Cl substituting for Si at the metastable form of the coincidence interface of C54 TiSi2(001) with N-terminated TiN(111), most stable site, one solute atom per 1.38 nm², matched at 7:19 surface cells, rotated by 4.2°, TiN strained by -3.1% and -3.6%, with a the shortest axis and c the longest
functional: DFT-r2SCAN
remark: an idealized interface, with no sites tried inside the TiN; the clean interface may be only metastable
shortest Cl-Ti distance from the solute: 2.57 Å
shortest Cl-Si distance from the solute: 2.87 Å
shortest Cl-N distance from the solute: 3.46 Å
Bader charge of the Cl solute: -0.75 e
Voronoi volume of the Cl solute: 19.0 Å³